r²SCAN on r²SCAN+rVV10 geometries gives a Ru atom (in C14H17Ru; bonded to 10 C) of the adsorbed product of the step Ru(EtCp)2 → C14H17Ru* + H* (Ru(EtCp)2 dissociates at a C-H bond of an ethyl's CH3) on bare Ru(0001) surface (coverage 0.99 per nm²) (remark: the product may have lower forms; a charge-transfer final state, so the main line may lie higher) an atoms-in-molecules (AIM) charge on Ru with the core vacancy present and its charge counted of 0.33 e and an increase in the adsorbate's Bader electron population with the core hole (an overestimate of the charge transfer) of 0.83.
optB88-vdW//rev-vdW-DF2 predicts that CCH2CH2CCCH2CHC* → CH2CCCH2CHC* + CH2C* on Ir(211) (remark: the same calculation in rev-vdW-DF2 missed its lab check) has an activation energy from the adsorbed reactant of 1.68 eV.
ωB97M-V/SMD//B3LYP-D4 predicts that the aqueous reaction CH3C(O)OOH + H14Si9 (SMILES [SiH2]1[SiH]2[SiH2][SiH]3[SiH2][SiH]1[SiH2][SiH]3[SiH2]2) → CH3COOH + H14OSi9 (SMILES O1[SiH2][SiH]2[SiH2][SiH]3[SiH2][SiH]1[SiH]([SiH2]2)[SiH2]3) (undissociated molecules at 1 mol/L in pure water, no explicit solvent) (remark: checked against only a few measurements) has a Gibbs free energy change for the reaction at 25 °C of -475.4 kJ mol⁻¹ and an electronic energy of reaction of -483.0 kJ mol⁻¹.
optB88-vdW//r²SCAN+rVV10 predicts that the reaction Hf(NMe2)4 → C8H23HfN4* + H* (by C-H scission, on the surface's metal atoms; Hf(NMe2)4 = tetrakis(dimethylamido)hafnium) at a full inhibitor layer of 3-hexyne (bound by hexyne → C6H9* + ½ H2; 2.8 per nm²) on bare TiN(100) (1.78 nm² cell) (remark: not checked against measurements; from a constrained structure, not a true saddle; its electronic state is in doubt) has an activation barrier relative to the adsorbed state of 1.60 eV.
r²SCAN+rVV10 gives individual Sb atom on a free-standing 1H-WSe2 monolayer in which O occupies one Se site of the upper Se plane (where it lands from above, in a periodic sheet of 81 atoms) a top filled electronic level, measured from the vacuum level on the side where the atom sits of -5.38 eV and an energy of the lowest unoccupied state referenced to the atom-side vacuum level of -3.74 eV.
rev-vdW-DF2 gives the surface dissociation step CH3C(O)CHCCH* + * → CH3CCHCCH* + O* on Al/Ir-terminated IrAl(110) a dTS(C-O), breaking bond of 1.89 Å, a TS imaginary mode frequency with a frozen slab (absolute value) of 397 cm^-1, a net atomic Bader charges summed over the adsorbate in the transition state of -2.16 e and a zero-point vibrational energy correction to the forward reaction barrier of -0.08 eV.
optB88-vdW on rev-vdW-DF2 geometries predicts that an ordered monolayer of the phosphonic acid C6H7O3P (R-PO(OH)2 → RPO3* + H2, R = phenyl) on clean molybdenum (110) surface (4.77 molecules per nm², 2 per cell) (remark: not checked against measurements; noisy by about 0.05 eV) has a Φ_bare of 4.85 eV.
PBE0-D3(BJ)//ωB97X-D3(BJ) predicts that the splitting of a free PH2(SiH3) molecule into neutral PH(SiH3) and H fragments (remark: not checked against measurements) has a bond dissociation energy (BDE) at 0 K of 3.33 eV.
DFT-PBEsol gives Cl at the coincidence interface of Cu(111) with β-Si3N4(0001) (one solute atom per 0.50 nm², matched at 9:1 surface cells, rotated by 0°, Si3N4 strained by -0.3% and -0.3%) (remark: the same calculation in r2SCAN missed its lab check; an idealized interface, with no sites tried inside the Si3N4; the conductor would break within itself first; the fracture surfaces are metastable; includes a transfer of charge that parted faces wouldn't have) a solute-induced change in the work of separation per solute atom in the Rice-Wang model, solute on the Si3N4 side after fracture (negative = embrittling) of -2.03 eV.
r²SCAN+rVV10//rev-vdW-DF2 predicts that Ta(HBr)(NH)Br4 adsorbed on the N-terminated (10-11) surface of ε-TaN (remark: the same calculation in rev-vdW-DF2 missed its lab check; some starts fell apart, so it may be short-lived) has an energy of formation from Ta(s), HBr(g), NH3(g) and H2(g) of -7.28 eV.
rev-vdW-DF2 predicts that loss of one H from BHOC(CH3)(CHC(CH3)(O))* to form BOC(CH3)(CHC(CH3)(O))* and H* on rhodium (211) (remark: not checked against measurements; a bond is so stretched that an adsorbate may be little more than its pieces) has a ΔE of reaction with adsorbates at infinite separation of -0.85 eV.
PBEsol on r²SCAN+rVV10 geometries gives a shorted PbTiO3 FeCAP (P4mm phase, (001) orientation) with RuO2-terminated SrRuO3(001) on both sides (17 cation planes thick, ending in PbO, cubic perovskite SrRuO3 strained to fit the film, abrupt single-domain model, with Ba in place of all the outermost cations at its top interface) (remark: not checked against measurements) an excess energy of the P↑ state over the P↓ state of -0.02 J m⁻².
r²SCAN ΔSCF predicts that a hydroxyl's O at an O vacancy holding two H (charge +2) in low-density a-InGaZnO4 model with ρ = 4.75 g·cm⁻³ (remark: a learned potential made the glass; some sites include a lasting rearrangement of the glass) has a 1-standard-deviation spread of the O 1s XPS chemical shift over 8 sites of 0.27 eV.
RPBE//rev-vdW-DF2 predicts that Rh(acac)2 adsorbed on Al/Rh-terminated RhAl(110) (acac: acetylacetonate) (remark: the same calculation in rev-vdW-DF2 missed its lab check) has an energy of formation from Rh(s), CH4(g), H2O(g) and H2(g) of 13.99 eV.
LAK on r²SCAN geometries predicts that an O atom (bonded to 4 In; 3.51 Å from the defect) at an O vacancy (charge 0; the missing O was bonded to 1 In, 2 Ga and 1 Zn; nearest metals In at 1.7 Å, Ga at 2.0 Å, Zn at 2.1 Å, Ga at 2.2 Å and In at 3.7 Å) in amorphous indium gallium zinc oxide with an atomic ratio of In:Ga:Zn = 3:1:2 (remark: such values missed their lab check; a learned potential made the glass; it may ionize in a larger cell) has a ¹⁷O C_Q of -2.60 MHz.
a collision-limit estimate on PBE0-D3(BJ) predicts that the gas-phase reaction Zr(nBu)(NMe2)3 → Zr(NMe2)3 + nBu (remark: not checked against measurements) has a log₁₀ of the upper-bound high-pressure-limit rate coefficient in s⁻¹ at 200 °C of -10.5, a log₁₀ of the upper-bound high-pressure-limit rate coefficient in s⁻¹ at 300 °C of -5.2 and a log₁₀ of the upper-bound high-pressure-limit rate coefficient in s⁻¹ at 400 °C of -1.4.